r2SCAN run on Co₉B (Cmcm) finished: formation energy from the elements = -0.02 eV/atom
r²SCAN+U run on Fe3O4 (Pmma) finished: crystal density = 4.99 g/cc, E_compound − E_competing phases = 42 meV atom⁻¹ [expt.: Fe3O4 (cubic, Fd-3m): density = 5180 kg/m³, or 5.18 g/cm³ (293 K)]
r2SCAN run on CdLu₂O₄ (Fd3̄m) finished: crystal density = 8.54 g/cc, energy of cohesion = 6.08 eV/atom
r²SCAN+rVV10 run on YEuCsF₇(201) surface (Cm) finished: surface formation energy = 0.55 J m-2